Relaxed structures from a DFT study of an O vacancy near the interface of monoclinic ZrO2(001) on amorphous SiO2

They can include metastable forms and reference structures, such as a clean host or a free molecule. Learned potentials proposed many of the starting structures, and made any amorphous part.

A periodic cell (O177Si39Zr50, charge -2), relaxed in HSE06:
266
Lattice="11.5549 0 0 0.1303 11.6515 0 0 0 26.6745" pbc="T T T"
O 0.578 4.089 0.118
O 2.921 8.67 0.118
O 8.055 8.863 0.15
O 3.535 11.395 0.095
O 10.655 1.803 0.178
O 1.192 6.773 0.222
O 6.303 4.158 0.37
O 2.838 2.274 0.542
O 0.629 9.354 0.543
O 9.755 5.329 0.567
O 7.552 0.245 0.672
O 5.499 7.058 0.843
Zr 5.795 11.465 0.754
Zr 3.578 6.795 1.057
Zr 10.124 9.04 1.052
Zr 0.85 2.206 1.311
Zr 7.886 4.476 1.333
Zr 9.234 0.743 1.487
Zr 4.847 3.189 1.459
Zr 2.491 10.159 1.578
Zr 0.173 5.609 1.655
Zr 6.911 8.002 1.739
O 1.268 0.292 1.828
O 3.731 4.877 1.799
O 8.448 2.664 1.877
O 5.988 9.783 1.94
O 10.79 7.393 2.085
O 5.555 1.426 2.395
O 7.838 6.178 2.527
O 10.248 10.732 2.466
O 0.943 3.772 2.605
O 3.389 8.434 2.572
O 10.964 1.7 2.812
O 1.813 6.269 2.785
O 8.745 8.684 2.778
O 3.961 11.03 2.788
O 6.409 3.986 2.888
O 8.236 0.51 3.336
O 3.602 2.826 3.286
O 10.481 5.152 3.311
O 1.327 9.796 3.292
O 5.969 7.615 3.545
Zr 0.398 11.602 3.747
Zr 7.253 2.261 3.769
Zr 2.678 4.604 3.757
Zr 9.646 7.037 3.843
Zr 4.924 9.404 3.808
Zr 4.023 1.013 4.095
Zr 1.844 7.991 4.131
Zr 10.978 3.335 4.23
Zr 6.421 5.713 4.242
Zr 8.8 10.328 4.205
O 1.989 0.738 4.484
O 4.408 5.369 4.497
O 6.766 10.058 4.524
O 8.962 3.01 4.574
O 11.42 7.663 4.632
O 5.916 1.314 5.073
O 10.696 10.618 5.117
O 1.333 3.604 5.161
O 8.328 5.957 5.174
O 3.671 8.263 5.168
O 11.283 1.441 5.41
O 6.705 3.771 5.445
O 2.105 6.043 5.404
O 9.1 8.425 5.445
O 4.465 10.776 5.361
O 3.634 1.979 5.995
O 10.591 4.36 6.011
O 8.38 11.403 5.96
O 6.039 6.614 6.087
Zr 1.608 1.662 6.4
Zr 8.562 4.065 6.429
Zr 3.964 6.358 6.379
Zr 6.362 11.027 6.353
Zr 11.261 8.682 6.469
Zr 10.008 0.395 6.81
Zr 5.37 2.749 6.765
Zr 0.786 5.04 6.836
Zr 3.08 9.662 6.786
Zr 7.81 7.423 6.859
O 2.116 11.405 7.116
O 9.084 2.266 7.246
O 4.408 4.532 7.178
O 6.81 9.187 7.168
O 11.338 6.788 7.251
O 6.27 1.08 7.697
O 4.052 7.934 7.724
O 10.839 10.352 7.713
O 1.664 3.325 7.762
O 8.603 5.675 7.832
O 1.339 8.897 7.891
O 4.92 10.646 7.931
O 0.129 1.225 8.014
O 7.069 3.639 8.048
O 2.453 5.902 8.021
O 9.385 8.174 8.195
O 8.794 0.077 8.564
O 4.328 2.447 8.61
O 11.239 4.661 8.698
O 6.651 7.088 8.739
Zr 7.946 1.885 8.968
Zr 3.329 4.216 8.998
Zr 5.577 8.894 8.97
Zr 1.248 10.82 8.984
Zr 10.316 6.524 9.143
Zr 4.714 0.588 9.331
Zr 2.42 7.714 9.255
Zr 0.142 2.794 9.402
Zr 9.324 9.9 9.377
Zr 7.123 5.278 9.462
O 2.731 0.273 9.709
O 7.335 9.598 9.82
O 5.105 4.936 9.908
O 9.695 2.382 10.003
O 0.486 7.152 10.02
O 6.579 0.864 10.32
O 2.02 3.11 10.328
O 11.162 10.173 10.257
O 8.998 5.406 10.449
O 4.271 7.784 10.418
O 0.458 0.923 10.63
O 7.379 3.32 10.585
O 2.782 5.557 10.641
O 1.937 9.351 10.575
O 5.076 10.296 10.584
O 9.69 7.976 10.828
O 4.319 1.617 11.164
O 8.937 11.069 11.204
O 11.347 3.797 11.356
Zr 2.293 1.171 11.57
Zr 9.281 3.679 11.646
Zr 4.692 6.043 11.617
O 6.71 6.225 11.558
Zr 11.588 8.525 11.66
Zr 7.024 10.55 11.672
Zr 6.129 2.268 11.822
Zr 3.645 9.49 11.823
Zr 10.603 0.065 11.861
Zr 1.608 4.515 11.969
Zr 8.44 7.16 12.413
O 2.948 11.181 12.412
O 7.573 8.876 12.493
O 4.949 3.904 12.568
O 1.8 7.9 12.583
O 11.053 10.056 12.776
O 7.176 0.765 12.946
O 9.634 1.695 12.926
O 2.521 2.898 12.941
O 7.641 3.176 13.1
O 9.531 5.049 13.108
O 4.245 7.9 13.086
O 5.436 10.652 13.121
O 3.181 5.682 13.173
O 10.559 7.304 13.225
O 0.605 0.721 13.252
O 0.625 5.308 13.462
Si 3.99 3.095 13.605
Si 2.836 7.211 13.599
O 4.75 1.624 13.722
Si 8.22 1.787 13.708
Si 10.729 5.814 13.896
Si 5.007 0.055 14.284
O 8.167 6.99 14.438
O 1.543 10.016 14.39
Si 0.751 11.451 14.56
O 3.876 3.664 15.076
O 2.382 7.59 15.123
O 3.888 11.185 15.128
O 10.83 11.133 15.211
O 8.129 1.756 15.338
O 6.106 0.242 15.456
O 10.65 5.463 15.498
Si 1.613 8.942 15.597
O 9.056 9.156 15.688
O 1.464 0.48 15.806
Si 8.335 7.697 15.85
O 11.632 8.734 16.049
Si 10.44 9.845 16.117
Si 6.829 1.407 16.282
Si 2.861 11.266 16.345
O 5.906 2.742 16.508
Si 4.543 3.636 16.532
O 6.903 7.886 16.566
O 2.431 9.745 16.763
O 4.742 5.193 16.9
Si 10.424 5.865 17.046
O 9.164 6.863 17
O 3.436 3.01 17.524
O 3.399 0.357 17.609
O 0.198 6.602 17.598
O 10.312 10.358 17.634
O 7.178 0.799 17.745
O 4.65 7.773 17.72
Si 6.159 8.379 17.886
Si 4.22 6.234 18.026
O 6.385 9.969 17.976
O 10.189 4.677 18.184
O 2.644 6.136 18.275
Si 3.055 1.721 18.403
O 1.49 1.707 18.77
Si 7.058 11.204 18.773
Si 1.184 6.465 18.853
Si 10.11 10.72 19.172
O 6.677 7.776 19.316
O 4.985 5.756 19.363
O 8.508 10.861 19.439
O 10.779 0.432 19.502
O 3.989 1.784 19.705
Si 10.8 4.421 19.696
O 1.216 7.831 19.695
O 0.622 5.274 19.795
Si 0.365 1.491 19.912
O 5.967 11.527 19.922
O 11.14 2.889 20.045
O 10.781 9.56 20.093
Si 6.158 6.504 20.165
O 7.386 5.497 20.382
O 1.798 10.223 20.52
Si 0.681 9.038 20.595
Si 4.814 0.839 20.714
O 9.803 4.874 20.892
O 1.148 0.999 21.266
O 3.66 0.032 21.561
O 5.808 1.78 21.557
Si 8.362 5.032 21.58
O 5.504 6.881 21.605
Si 2.192 11.341 21.64
O 5.276 4.263 22.101
O 0.563 8.579 22.145
O 7.78 3.609 22.17
Si 6.273 3.035 22.441
Si 5.101 5.76 22.706
O 8.368 6.205 22.72
O 1.754 10.697 23.081
O 3.615 5.873 23.261
Si 0.789 9.423 23.511
O 6.107 2.48 23.958
O 6.11 5.905 23.956
Si 7.524 6.651 24.057
O 10.919 9.914 24.059
O 7.269 8.218 24.329
O 10.251 0.686 24.473
O 11.378 2.972 24.547
O 1.772 4.654 24.477
O 8.42 10.46 24.602
O 3.596 1.444 24.682
Si 3.274 5.175 24.698
O 1.383 8.487 24.68
O 10.866 5.501 24.867
Si 9.938 10.84 24.932
Si 4.877 2.432 24.998
O 4.233 3.904 25.018
Si 0.388 4.351 25.192
Si 11.242 1.591 25.336
O 8.309 6.051 25.333
Si 7.411 9.456 25.401
O 1.192 1.031 25.737
O 6.081 10.247 25.815
O 3.49 6.204 25.86
Si 9.828 6.23 25.872
Si 2.824 1.078 26.071
O 10.264 7.741 26.111
Si 1.419 8.258 26.287
O 5.31 1.84 26.451
O 10.09 10.809 26.541

A periodic cell (O177Si39Zr50, charge -2), relaxed in HSE06:
266
Lattice="11.5549 0 0 0.1303 11.6515 0 0 0 26.6745" pbc="T T T"
O 0.561 4.122 0.11
O 2.887 8.685 0.117
O 3.505 11.42 0.07
O 10.622 1.843 0.158
O 1.146 6.801 0.188
O 8.031 8.911 0.159
O 6.285 4.192 0.361
O 2.809 2.304 0.531
O 0.588 9.395 0.456
O 9.748 5.358 0.573
O 7.519 0.292 0.661
Zr 5.759 11.493 0.737
O 5.459 7.108 0.87
Zr 10.107 9.085 1.03
Zr 3.533 6.834 1.08
Zr 0.82 2.243 1.301
Zr 7.867 4.53 1.321
Zr 4.83 3.226 1.445
Zr 9.203 0.796 1.461
Zr 2.438 10.182 1.561
Zr 0.185 5.655 1.651
O 1.228 0.328 1.791
O 3.737 4.913 1.803
Zr 6.868 8.061 1.759
O 8.427 2.72 1.875
O 5.942 9.841 1.944
O 10.759 7.428 2.062
O 5.54 1.466 2.393
O 10.18 10.786 2.429
O 7.831 6.227 2.522
O 0.93 3.81 2.599
O 3.353 8.486 2.599
O 1.835 6.315 2.744
O 10.944 1.734 2.806
O 8.722 8.725 2.784
O 3.887 11.094 2.774
O 6.39 4.042 2.886
O 1.168 9.796 3.139
O 8.196 0.57 3.325
O 3.599 2.873 3.269
O 10.477 5.196 3.31
O 5.953 7.65 3.558
Zr 2.683 4.661 3.739
Zr 0.409 11.587 3.712
Zr 7.225 2.321 3.761
Zr 9.635 7.064 3.797
Zr 4.821 9.449 3.82
Zr 4.016 1.061 4.057
Zr 8.736 10.4 4.146
Zr 10.973 3.366 4.201
Zr 6.381 5.769 4.239
Zr 1.869 8.105 4.24
O 1.966 0.835 4.425
O 4.399 5.398 4.529
O 6.738 10.097 4.538
O 8.955 3.057 4.567
O 11.41 7.723 4.628
O 5.903 1.359 5.072
O 1.313 3.635 5.147
O 10.613 10.668 5.08
O 8.315 5.992 5.17
O 3.846 8.184 5.218
O 11.261 1.486 5.412
O 6.7 3.804 5.449
O 2.1 6.031 5.391
O 4.467 10.848 5.395
O 9.108 8.439 5.45
O 3.623 2.06 5.957
O 10.591 4.422 6.002
O 8.349 11.45 5.959
O 6.043 6.634 6.13
Zr 1.611 1.741 6.327
Zr 6.338 11.047 6.346
Zr 8.566 4.1 6.398
Zr 3.918 6.466 6.419
Zr 11.056 8.691 6.413
Zr 3.023 9.675 6.619
Zr 9.979 0.434 6.729
Zr 5.348 2.796 6.746
Zr 0.795 5.088 6.801
Zr 7.789 7.413 6.83
O 2.091 11.498 7.039
O 9.073 2.283 7.212
O 4.401 4.575 7.203
O 6.836 9.204 7.177
O 11.409 6.885 7.274
O 6.259 1.108 7.698
O 10.932 10.403 7.668
O 1.655 3.385 7.76
O 8.644 5.713 7.828
O 4.031 8.052 7.864
O 0.118 1.29 8.022
O 7.095 3.67 8.049
O 4.912 10.628 7.985
O 2.442 5.956 8.067
O 9.463 8.245 8.14
O 1.823 9.288 8.382
O 8.859 0.092 8.559
O 4.298 2.452 8.59
O 11.224 4.726 8.669
O 6.725 7.1 8.751
Zr 7.97 1.901 8.941
Zr 1.1 11.172 8.887
Zr 3.348 4.248 8.993
Zr 5.707 8.894 8.961
Zr 10.319 6.557 9.12
Zr 4.75 0.6 9.295
Zr 0.152 2.914 9.408
Zr 2.49 7.641 9.419
Zr 9.427 9.936 9.371
Zr 7.154 5.266 9.461
O 2.734 0.209 9.692
O 7.46 9.593 9.815
O 5.142 4.94 9.918
O 9.714 2.432 9.964
O 0.524 7.157 9.966
O 11.302 10.213 10.229
O 6.625 0.853 10.298
O 2.014 3.195 10.352
O 4.42 7.803 10.444
O 9.002 5.421 10.465
O 0.481 0.977 10.605
O 7.394 3.315 10.579
O 5.193 10.3 10.566
O 2.844 5.63 10.654
O 9.773 7.944 10.835
O 4.345 1.62 11.114
O 2.109 8.973 11.051
O 9.026 11.053 11.197
O 11.331 3.915 11.309
Zr 2.34 1.206 11.55
Zr 9.279 3.665 11.633
Zr 4.735 6.002 11.638
O 6.739 6.206 11.603
Zr 0.099 8.342 11.729
Zr 7.119 10.531 11.66
Zr 6.164 2.224 11.815
Zr 3.844 9.554 11.901
Zr 10.823 11.64 11.864
Zr 1.569 4.627 12.038
Zr 8.477 7.103 12.446
O 3.029 11.237 12.396
O 5.024 3.867 12.54
O 7.615 8.844 12.475
O 1.469 6.998 12.584
O 11.101 9.939 12.739
O 7.225 0.696 12.938
O 9.683 1.643 12.898
O 2.554 2.913 12.897
O 7.664 3.099 13.088
O 3.986 7.844 13.068
O 5.483 10.607 13.133
O 0.662 0.634 13.226
O 9.448 4.975 13.156
O 3.301 5.49 13.283
O 10.564 7.136 13.271
Si 4.016 3.109 13.572
Si 2.713 6.971 13.604
O 4.773 1.602 13.668
Si 8.274 1.724 13.692
O 0.505 4.874 13.676
Si 10.688 5.637 13.976
Si 5.03 0.052 14.267
O 1.572 9.875 14.316
O 8.148 6.988 14.459
Si 0.792 11.334 14.511
O 3.933 3.589 15.074
O 2.274 7.45 15.1
O 10.849 11.062 15.125
O 3.917 11.151 15.104
O 8.176 1.701 15.324
O 6.116 0.244 15.443
O 10.524 5.398 15.585
Si 1.613 8.849 15.579
O 9.056 9.146 15.694
O 1.473 0.339 15.781
Si 8.322 7.695 15.872
O 11.638 8.723 16.072
Si 10.444 9.834 16.104
Si 6.872 1.385 16.275
Si 2.895 11.177 16.329
O 5.968 2.729 16.518
Si 4.579 3.585 16.534
O 6.879 7.895 16.559
O 2.496 9.637 16.702
O 4.739 5.144 16.913
Si 10.369 5.857 17.117
O 9.139 6.895 17.055
O 3.464 2.928 17.495
O 3.382 0.277 17.609
O 0.179 6.571 17.618
O 10.329 10.425 17.591
O 7.204 0.759 17.732
O 4.637 7.729 17.722
Si 6.136 8.36 17.892
Si 4.217 6.188 18.038
O 6.348 9.954 17.988
O 10.132 4.692 18.268
O 2.637 6.084 18.278
Si 3.05 1.659 18.385
O 1.482 1.676 18.742
Si 7.063 11.177 18.771
Si 1.183 6.44 18.864
Si 10.12 10.717 19.146
O 6.668 7.759 19.313
O 4.994 5.723 19.372
O 8.516 10.813 19.418
O 10.77 0.428 19.52
O 3.979 1.732 19.687
O 1.249 7.817 19.686
Si 10.79 4.417 19.755
O 0.613 5.272 19.828
Si 0.371 1.481 19.908
O 5.997 11.526 19.934
O 10.805 9.535 20.021
O 11.155 2.881 20.056
Si 6.159 6.49 20.175
O 7.402 5.505 20.403
O 1.811 10.218 20.5
Si 0.695 9.031 20.569
Si 4.822 0.825 20.715
O 9.812 4.854 20.968
O 1.173 0.995 21.249
O 5.792 1.8 21.543
O 3.677 0.01 21.562
Si 8.355 5.037 21.621
O 5.492 6.885 21.603
Si 2.206 11.331 21.628
O 5.252 4.279 22.105
O 0.54 8.594 22.119
O 7.757 3.618 22.194
Si 6.246 3.048 22.446
Si 5.08 5.775 22.715
O 8.353 6.215 22.75
O 1.755 10.693 23.062
O 3.596 5.907 23.269
Si 0.775 9.432 23.49
O 6.072 2.486 23.955
O 6.087 5.917 23.964
O 10.915 9.941 24.043
Si 7.5 6.664 24.083
O 7.246 8.23 24.346
O 10.23 0.716 24.446
O 11.353 3.007 24.534
O 1.745 4.692 24.469
O 1.38 8.483 24.64
O 8.407 10.47 24.578
O 3.56 1.475 24.671
Si 3.247 5.207 24.706
O 10.833 5.53 24.861
Si 9.921 10.867 24.908
Si 4.84 2.457 24.994
O 4.208 3.933 25.009
Si 0.362 4.385 25.186
Si 11.213 1.624 25.318
O 8.274 6.057 25.362
Si 7.396 9.483 25.401
O 1.16 1.061 25.718
O 6.065 10.28 25.8
O 3.463 6.219 25.881
Si 9.804 6.256 25.878
Si 2.788 1.105 26.061
O 10.215 7.776 26.09
Si 1.395 8.28 26.252
O 5.278 1.87 26.445
O 10.059 10.853 26.517
